Calculated properties

gas-phase dissociative electron attachment e⁻ + In(allyl)Me → InMe⁻ + allyl
functional: B2GP-PLYP-D3(BJ)//ωB97X-D3(BJ)
remark: not checked against measurements
thermochemical threshold energy at 0 K: 0.41 eV

the gas-phase dissociative ionization e⁻ + TiHCl → TiH + Cl⁺ + 2 e⁻
functional: r2SCAN-D4//ωB97X-D3(BJ)
remark: not checked against measurements
thermochemical threshold energy at 0 K: 17.88 eV

gas-phase dissociative ionization e⁻ + PCl2(OSiMe3) → PCl2⁺ + OSiMe3 + 2 e⁻
functional: B2GP-PLYP-D3(BJ)//ωB97X-D3(BJ)
remark: not checked against measurements
thermochemical threshold energy at 0 K: 13.06 eV

gas-phase ion-pair formation e⁻ + AlH2(NHMe) → AlH(NHMe)⁺ + H⁻ + e⁻
functional: ωB97M-V//ωB97X-D3(BJ)
remark: not checked against measurements
thermochemical threshold energy at 0 K: 9.57 eV

the gas-phase dissociative ionization e⁻ + AlH(NH2) → AlH⁺ + NH2 + 2 e⁻
functional: B2GP-PLYP-D3(BJ)//ωB97X-D3(BJ)
remark: not checked against measurements
thermochemical threshold energy at 0 K: 11.21 eV

gas-phase dissociative electron attachment e⁻ + TaF5(NHMe2) → TaF4(NHMe2)⁻ (as loosely held pieces) + F
functional: ωB97M-V//ωB97X-D3(BJ)
remark: not checked against measurements
thermochemical threshold energy at 0 K: 5.25 eV

electron-induced dipolar dissociation of gaseous SnCl2(OH) into SnCl2⁺ and OH⁻
functional: CCSD(T)//ωB97X-D3(BJ)
remark: not checked against measurements
thermochemical threshold energy at 0 K: 10.07 eV

Cl⁻ production by DEA to gas-phase NCl2Br with NClBr as the neutral fragment
functional: ωB97M-V//ωB97X-D3(BJ)
remark: not checked against measurements
thermochemical threshold energy at 0 K: -2.03 eV

the gas-phase dissociative ionization e⁻ + RuOCl2 → RuCl2⁺ + O + 2 e⁻
functional: ωB97M-V//ωB97X-D3(BJ)
remark: not checked against measurements; a ground state's spin is unsure
thermochemical threshold energy at 0 K: 13.82 eV

Br⁻ + AsBr2⁺ ion-pair channel of gas-phase AsBr3 under electron impact
functional: ωB97M-V//ωB97X-D3(BJ)
remark: not checked against measurements
thermochemical threshold energy at 0 K: 7.62 eV

reaction CFI2(g) + e⁻ → CI2⁻(g) + F(g)
functional: ωB97M-V//ωB97X-D3(BJ)
remark: not checked against measurements
thermochemical threshold energy at 0 K: 2.17 eV

dissociative ionization of gas-phase InHI by electron impact to give InH⁺ + I + 2e⁻
functional: ωB97M-V//ωB97X-D3(BJ)
remark: not checked against measurements
thermochemical threshold energy at 0 K: 9.56 eV

dissociative ionization of gas-phase GeCl3Br by electron impact to give GeCl3⁺ + Br + 2e⁻
functional: r2SCAN-D4//ωB97X-D3(BJ)
remark: not checked against measurements
thermochemical threshold energy at 0 K: 11.72 eV

dissociative ionization of gas-phase GeH2F by electron impact to give GeHF⁺ + H + 2e⁻
functional: ωB97M-V//ωB97X-D3(BJ)
remark: not checked against measurements
thermochemical threshold energy at 0 K: 11.50 eV

Cl⁻ + GeCl2(OSiH3)⁺ ion-pair channel of gas-phase GeCl3(OSiH3) under electron impact
functional: ωB97M-V//ωB97X-D3(BJ)
remark: not checked against measurements
thermochemical threshold energy at 0 K: 8.38 eV

Br⁻ production by DEA to gas-phase MoCl4Br with MoCl4 as the neutral fragment
functional: PBE0-D3(BJ)//ωB97X-D3(BJ)
remark: not checked against measurements
thermochemical threshold energy at 0 K: -1.97 eV